First-principles data

Li2CaSiO4 (I-42m) by DFT (r2SCAN) -> G 60 GPa, Young's modulus of elasticity 151 GPa